DFT results

Within DFT-r2SCAN, N on O's site next to Zn on In's site in bixbyite In2O3 (Ia-3) (charge +2, C1 symmetry) is found to have a N–O bond length at the defect of 1.263 Å and a total spin magnetic moment of 2 μ_B.

The N-Ta pair (NO–TaHf) in ordered Hf$_{0.5}$Zr$_{0.5}$O$_{2}$ (Pc, no. 7) (polar ortho. phase, Hf and Zr (001) planes stacked alternately, O site of coordination number 3, net charge +2, C1 defect symmetry) was studied in PBEsol at r2SCAN's lattice, where its N–O bond length at the defect equals 1.517 Å.

Within RPBE at r2SCAN's lattice, the N-vacancy pair (NO–VO) in zircon-type HfSiO$_{4}$ (C1 geometry, q = +3) is found to have a N–O bond length at the defect of 1.565 Å.